SnIn4Mg4 in I4/mmm, (001) surface, film thickness 4.4 Å | DFT-r2SCAN | γ_surf 0.57 J/m²
ZnPt5Ta4 in P4/mmm, (101) surface, film thickness 11.1 Å | PET-OMat-S (machine-learned potential) | γ_surf 2.29 J/m²